amorphous Si3N4 with 4.3 NH2 and 4.3 NH per nm², carrying the product of Mo(PhEt)2 → Mo(PhEt)* + PhEt, reaction Mo(PhEt)* + H2 → Mo(H2)* + PhEt (with further changes of bonds, with the co-reactant's H-H bond parted), in-plane cell area 1.16 nm² by optB88-vdW//r2SCAN+rVV10 (remark: not checked against measurements; its edge-sharing tetrahedra may be unusually reactive; one patch of a glass that a learned potential made; other bonds change too; the precursor's own reaction is doubtful; the slab has a lower form) => reaction energy with the products still adsorbed, referenced to the separated reactants 0.14 eV, reaction energy from the separated reactants to the separated products 0.79 eV, byproduct desorption energy, E_des 0.66 eV
S substituting for Al at the coincidence interface of Al3Sc(111) with Si-terminated 3C-SiC(111), area per solute 1.16 nm², supercell with 4:13 surface cells, rotation angle 13.9°, in-plane strains in SiC of 4.1% and 4.1% by PBEsol (remark: the same calculation in r2SCAN missed its lab check; an idealized interface, with no sites tried inside the SiC; the conductor would break within itself first) => change in Griffith work of interfacial separation per solute atom (Rice-Wang, negative if embrittling), solute on the Al3Sc fracture surface -0.19 eV
gas-phase reaction Te(SiH3)Cl → TeCl + SiH3 by PBE0-D3(BJ) => Te-Si bond distance to the departing ligand in the reactant complex 2.498 angstrom, total Mayer-Wiberg bond order to the leaving ligand 1.02, reciprocal of the compliance constant of the bond that breaks 161 N/m, atoms-in-molecules (AIM) charge on the leaving ligand in the reactant 0.49 e, vertical electronic dissociation energy (unrelaxed fragments) 277 kJ/mol
(995)/(-3 -3 13) asymmetric tilt boundary with a Σ11 misorientation about [1-10] in face-centred cubic Al by r2SCAN (remark: not checked against measurements; a lower structure may exist) => ideal work of separation 1.67 J m-2
gas-phase reaction TaHI4 → TaI3 + HI by transition-state theory on PBE0-D3(BJ)//ωB97M-V (remark: not checked against measurements; the saddle lies below the separated products; the products need a change of spin) => base-10 logarithm of the high-pressure limiting rate constant (in s⁻¹) at 200 °C -10.7, base-10 logarithm of the high-pressure limiting rate constant (in s⁻¹) at 300 °C -6.4, base-10 logarithm of the high-pressure limiting rate constant (in s⁻¹) at 400 °C -3.4
substitutional Si on Al sites at the RuAl(110)/TiN(111) interface (Ti-terminated TiN), area per solute 1.64 nm², supercell with 13:21 surface cells, rotation angle 11.3°, in-plane strains in TiN of 1.7% and -1.2% by r2SCAN (remark: this method missed its lab check; an idealized interface, with no sites tried inside the TiN; the conductor would break within itself first) => change in Griffith work of interfacial separation per solute atom (Rice-Wang, negative if embrittling), solute on the RuAl fracture surface 0.16 eV, shift in the work of separation per unit interface area due to segregation, for cleavage leaving the solute on RuAl 0.02 J m-2
gas-phase ligand exchange Rh(acac)3 + AlH3 → RhH(acac)2 + AlH2(acac), acac: acetylacetonate by ωB97M-V//ωB97X-D3(BJ) (remark: not checked against measurements) => ΔHr(T = 298 K) -194.4 kJ/mol, reaction free energy ΔG at 100 °C and 1 bar -211.7 kJ/mol, reaction free energy ΔG at 200 °C and 1 bar -217.2 kJ/mol, reaction free energy ΔG at 300 °C and 1 bar -222.8 kJ/mol, reaction free energy ΔG at 400 °C and 1 bar -228.6 kJ/mol
dissociation of SeBr(NH2)⁺ into SeBr⁺ and NH2 in the gas phase by ωB97M-V//ωB97X-D3(BJ) (remark: not checked against measurements) => ΔE_diss(0 K) 3.06 eV
gas-phase ion-pair formation e⁻ + SnMe3(SiCl3) → SnMe3⁺ + SiCl3⁻ + e⁻ by r2SCAN-D4//ωB97X-D3(BJ) (remark: not checked against measurements) => thermochemical threshold at 0 K 6.48 eV
Si(100)-(2×1), with one H on each dimer atom, etch step (*Ge)2(*SiH)SiF + HF(g) + H2O(g) → (*Ge)(*SiH)SiF2 + *GeH + H2O(g) (HF breaking the Si-Ge back bond, with H2O as the proton's relay; Ge in place of two of the site's Si neighbours), 1.18 nm² cell by r2SCAN+rVV10 (remark: the saddle covers only a later part of the step) => ZPE(TS) − ZPE(adsorbed state) -0.10 eV, ZPVE correction to the saddle-point energy relative to isolated reactants 0.08 eV
Si2N2O (Cmc21), N on O's site next to O on N's site, charge -2, atom: Si with 3 N at 1.80 to 1.81 Å, 1 O at 2.27 Å and 1 Si at 2.39 Å, 1.3 Å from the defect by r2SCAN => Si Bader charge q (ground state) 2.07 e, Si Bader charge variation ΔQ with respect to the perfect lattice -1.06 e
AlHCl2 on the (111) surface of rhodium by rev-vdW-DF2 => d(Al_ads–Rh_surf), shortest 2.44 angstrom, d(Cl_ads–Rh_surf), shortest 2.46 angstrom, d(H_ads–Rh_surf), shortest 1.62 angstrom, d_max(Al-Cl) within the adsorbate 2.25 angstrom, intra-adsorbate Al–H bond length 2.02 angstrom
gas-phase reaction Ti(NEtMe)4 + HF → TiF(NEtMe)3 + HNEtMe by ωB97M(2)//PBE0-D3(BJ) (remark: not checked against measurements) => 298 K reaction enthalpy -114.0 kJ/mol
OH-covered a-SiO2 with 4.1 OH nm⁻², reaction O-H* + O-Zr(C5H5)(NMe2)2* → (O)2Zr(C5H5)(NMe2)* + HNMe2 (later ligand exchange; following O-H* + ZrCp(NMe2)3 → O-Zr(C5H5)(NMe2)2* + HNMe2; the grafted Zr is bonded to one O of the surface), in-plane supercell area 1.45 nm² by r2SCAN+rVV10 (remark: one patch of a glass that a learned potential made) => ΔE_ZPE of activation -0.10 eV, change in the reaction energy on including ZPE, with the products fully separated -0.02 eV
Ta-doped InGaZnO4 (R3m, 11.1% of Ga sites substituted, 1.4×10²¹ cm⁻³), crystal with separate Ga and Zn layers, neutral dopants in a periodic supercell, undoped r2SCAN lattice parameters, without SOC by r2SCAN (remark: not checked against measurements) => mean energy of the lowest Ta d level in the conduction band (above the valence band edge) 3.96 eV, bottom of the lowest Ta d level in the conduction band (above the valence band edge) 3.81 eV, top of the lowest Ta d level in the conduction band (above the valence band edge) 4.01 eV, filling of the lowest Ta d level in the conduction band 0.0 %, share on Ta of the lowest Ta d level in the conduction band 61 %
reaction SiBr* → Br* + Si* on Si/Ti-terminated C54-TiSi2(131) (axes a < b < c) by r2SCAN+rVV10//rev-vdW-DF2 (remark: the same calculation in rev-vdW-DF2 missed its lab check) => activation energy from the adsorbed reactant 0.18 eV
amorphous In-Ga-Zn oxide (In:Ga:Zn = 2:1:2), O atom (bonded to 1 In, 1 Ga and 1 Zn at 1.82 to 2.12 Å), defect-free, quenched sample 1 by r2SCAN with semicore states (remark: such values missed their lab check; a learned potential made the glass) => NQCC C_Q for ¹⁷O 4.61 MHz
amorphous oxide of In and Ga in the atomic ratio 1:2, O atom (bonded to 1 In and 3 Ga; 3.66 Å from the defect) at interstitial H (charge +1; as a hydroxyl; nearest metals Ga at 2.5 Å, Ga at 2.6 Å, In at 2.7 Å, Ga at 2.7 Å and In at 2.9 Å) by LAK on r2SCAN geometries (remark: such values missed their lab check; a learned potential made the glass; includes a lasting rearrangement of the glass) => NQCC C_Q for ¹⁷O 3.75 MHz
reaction of HF with Si(OH)2(NHSiH3)(CH2SiH3) in water to give SiH3(NH2) and SiF(OH)2(CH2SiH3), in pure water, 1 M undissociated molecules, continuum solvation only by ωB97M-V/SMD//B3LYP-D4 (remark: checked against only a few measurements; the continuum hydrates HF too weakly) => Gibbs free energy of reaction at 25 °C -76.6 kJ/mol, electronic reaction energy -68.1 kJ/mol
reaction Al(CH3CH(CH3)O)(N(CH3)2)* → Al(N(CH3)2)* + CH3CH(CH3)O* on Al-terminated γ-TiAl(110) by r2SCAN+rVV10//rev-vdW-DF2 (remark: the same calculation in rev-vdW-DF2 missed its lab check; the slab's lower magnetic state isn't used) => activation energy from the adsorbed reactant 0.97 eV
fluorinated α-Al2O3(0001), with 15.3 F per nm², reaction Al* + 3 F* + CH3OH(g) → Al vacancy + AlF2(OCH3)(g) + HF(g) at a top Al atom (originally bonded to 3 O and 3 F), 1.37 nm² cell by r2SCAN+rVV10 (remark: this method missed its lab check on which materials etch) => overall reaction energy per atom removed 5.34 eV
gas-phase dissociative electron attachment e⁻ + PMe2Ph → PMe2⁻ + Ph by PBE0-D3(BJ)//ωB97X-D3(BJ) (remark: not checked against measurements) => thermochemical threshold at 0 K 2.99 eV
GaCl3 adsorbed on the bare a-InGaZnO4 surface (a = amorphous), associative (non-dissociative) adsorption at 0.86 nm⁻² by ωB97M-V//r2SCAN+rVV10 (remark: not checked against measurements; partly dissociated, with a bond stretched by over 18%; one small patch, and a learned potential made the glass; counts from the monomer, though the vapour can be largely dimers) => E_ads (negative for stable adsorption) -3.22 eV
c-BN, carbon substitutional on nitrogen, most stable configuration of each charge state by DD-r2SCAN (remark: not checked against measurements) => minimum principal component of the elastic dipole tensor, charge state +1, Fermi level at the valence band maximum (positive for expansion) 8.4 eV, elastic dipole tensor, middle principal component, q = +1, EF at VBM, positive if the defect expands the lattice 8.4 eV, largest elastic dipole eigenvalue at charge +1, Fermi energy at the valence-band maximum (positive if the lattice expands) 9.3 eV
adlayer of (CH3)3CN on the Si termination of Mo5Si3(110), slab cell with a surface area of 1.01 nm² by r2SCAN+rVV10//rev-vdW-DF2 (remark: not checked against measurements; the surface itself rearranges; a forced packing, past saturation) => adlayer energy of formation normalized per adsorbate, 5.0 adsorbates per nm², reference gases CH4, NH3 and H2 3.41 eV
strontium- and tin-codoped wurtzite AlN, with 8.33% and 8.33% of cation sites occupied, respectively, fully relaxed, single Al40Sr4Sn4N48 SQS by PBEsol (remark: the same calculation in r2SCAN+rVV10 missed its lab check) => electromechanical coupling coefficient k_t² 6.0 %
MeSO3H adsorbed on bare Mo(110), coverage 0.89 per nm², intact by r2SCAN+rVV10 (remark: at best metastable, as a reacted form is lower in r2SCAN+rVV10) => Q_Bader(adsorbate), net -0.17 e, adsorption-induced work function change -1.44 eV
half-Heusler BiCuMg, DFT-r2SCAN optimised crystal structure by PBEsol + Boltzmann transport with a constant mean free path (remark: the same calculation in r2SCAN missed its lab check) => low-field ordinary Hall constant at 295 K (positive if hole-like) 1.07 ×10⁻¹⁰ m³/C
monoclinic (P21/c) ZrO2 with Mg on 3.12% of the cation sites and compensating vacancies on 1.56% of the O sites, clamped to the polar phase's (111) plane at +1% biaxial strain, in its own lowest orientation, one quasi-random Zr31MgO63 cell by r2SCAN+rVV10 (remark: not checked against measurements; the monoclinic phase is strongly distorted) => energy difference from the polar Pca2_1 film, E − E_film(Pca2_1) 23.5 meV per formula unit
surface reaction CH3C(CH)O_ads → CH3C(C)O_ads + H_ads on single-crystal Cu(111) by harmonic transition-state theory on RPBE//rev-vdW-DF2 => log10 of the forward rate constant in s⁻¹ at 200 °C -1.5, log10 of the forward rate constant in s⁻¹ at 300 °C 1.1, log10 of the forward rate constant in s⁻¹ at 400 °C 2.9, base-10 logarithm of the per-site reverse rate constant in s⁻¹ at 300 °C and unit coverages 7.6
Al7GaN8 (Cm, #8), chromium substitutional on gallium, atomically ordered alloy by G0W0@r2SCAN + r2SCAN relaxation energies (remark: less sure for a partly filled d or f shell; a charge may not be stable; an unsure finite-size correction; the host's gap may be too narrow; not converged with the cell's size; not checked against measurements) => (3+/2+) triple donor level above the valence band 0.27 eV
Ru, diffusion of ruthenium-site vanadium via ruthenium vacancies, path: the lowest for long-range travel by RPBE (remark: a rival form or path lies close; the same calculation in PBEsol missed its lab check) => lowest principal component of the activation elastic dipole tensor, transition state minus the orientation average of the ground state (positive if the crystal expands) 0.2 eV, intermediate principal component of the activation elastic dipole, saddle point minus orientation-averaged ground state (positive if it expands the crystal) 1.1 eV, largest eigenvalue of ΔPij = Pij(saddle) − ⟨Pij(ground state)⟩ averaged over orientations (positive for lattice expansion) 10.7 eV